Calculated properties

a (001)-oriented rock-salt hafnium monocarbide surface (11.6 Å film) was studied in rVV10 (remark: doubtful: it includes the strain energy of another functional's geometry), where its surface energy σ equals 1.96 J m⁻². In experiments on HfC (phase not stated), the mean surface energy is 2.13 J/m² (1723 K, multiphase equilibrium).
Within bond-order (force field), a (100)-oriented ordered Cd₀.₂Zn₀.₈Te surface (I4̄m2) (8.9 Å film) is found to have a surface energy σ of 0.70 J m⁻².
a (010)-oriented monoclinic hafnium dioxide surface (10.3 Å film) was studied in PET-OMAD-S+D3(BJ) (machine-learned potential), where its surface energy σ equals 3.21 J m⁻².
The (11-20) surface of TiNbC2 (R-3m) (9.3 Å film) was studied in r2SCAN (remark: doubtful: it includes the strain energy of another functional's geometry), where its surface energy σ equals 3.54 J m⁻².
Within PBE, the (110) surface of zinc-blende GaSb (F-43m) (8.8 Å film) is found to have a surface energy σ of 0.45 J m⁻².
a (100)-oriented RuVO₄ surface (Cmmm) (6.5 Å film) was studied in SevenNet-l3i5 (machine-learned potential), where its surface energy σ equals 0.92 J m⁻².
Within LDA, a (100)-oriented WTi₅C₆ surface (C2/m) (19.2 Å film) is found to have a surface energy σ of 2.04 J m⁻².
The (11-20) surface of GaBNSb (R3m) (7.0 Å film) was studied in SevenNet-l3i5 (machine-learned potential), where its surface energy σ equals 0.12 J m⁻².
The (100) surface of Li2VAlO4 (Pmmn) (4.0 Å film) was studied in CHGNet 0.3.0 (machine-learned potential), where its surface energy σ equals 0.40 J m⁻².
a (101̄0)-oriented anti-NiAs-type niobium mononitride surface (7.7 Å film) was studied in PET-OMAD-S (machine-learned potential), where its surface energy σ equals 1.91 J m⁻².
a (110)-oriented HfTa₂Mo₂C₅ surface (C2/m) (11.9 Å film) was studied in MACE-MPA-0 (machine-learned potential), where its surface energy σ equals 2.68 J m⁻².
Within PET-OMat-S (machine-learned potential), a (100)-oriented TiNb₂Al₉ surface (C2/m) (6.8 Å film) is found to have a surface energy σ of 1.60 J m⁻².
The (010) surface of orthorhombic TiNiSi (Pnma) (7.3 Å film) was studied in PW91 (remark: doubtful: it includes the strain energy of another functional's geometry), where its surface energy σ equals 2.65 J m⁻².
a (112̄0)-oriented lanthanum lutetium oxide surface (P3m1) (3.8 Å film) was studied in SevenNet-l3i5 (machine-learned potential), where its surface energy σ equals 0.83 J m⁻².
a (100)-oriented TaWGe₂Si₂ surface (C2/m) (8.2 Å film) was studied in PBE, where its surface energy σ equals 1.67 J m⁻².
Within PBE, a (112̄0)-oriented sodium niobium oxide surface (R3c) (10.8 Å film) (remark: doubtful: it includes the strain energy of another functional's geometry) is found to have a surface energy σ of 0.77 J m⁻².
Within SevenNet-l3i5 (machine-learned potential), a (010)-oriented Nb₆AsP₅ surface (Imm2) (5.0 Å film) is found to have a surface energy σ of 2.45 J m⁻².
Within PBE, a (100)-oriented TaW surface (Cmmm) (11.2 Å film) (remark: doubtful: it includes the strain energy of another functional's geometry) is found to have a surface energy σ of 3.55 J m⁻².
Within LDA, a (001)-oriented B1 titanium monocarbide surface (8.6 Å film) (remark: doubtful: it includes the strain energy of another functional's geometry) is found to have a surface energy σ of 2.11 J m⁻². In experiments on TiC (Fm-3m), the mean surface energy is 1.19 J/m² (face).
Within EAM (force field), a (010)-oriented Fe₃CoPdNi surface (Cm) (5.4 Å film) is found to have a surface energy σ of 1.72 J m⁻².
Within PET-OMAD-S (machine-learned potential), a (0001)-oriented LiAg₂ surface (P3̄m1) (13.7 Å film) is found to have a surface energy σ of 0.73 J m⁻².
a (101̄0)-oriented alpha-aluminum trifluoride surface (R3̄c) (4.3 Å film) was studied in PET-OMat-S (machine-learned potential), where its surface energy σ equals 0.60 J m⁻².
The (11-20) surface of Cd4S3Te (R-3m) (3.9 Å film) was studied in PBEsol, where its surface energy σ equals 0.40 J m⁻².
a (110)-oriented tantalum(IV) oxide surface (I4₁/amd) (5.7 Å film) was studied in r2SCAN, where its surface energy σ equals 2.15 J m⁻².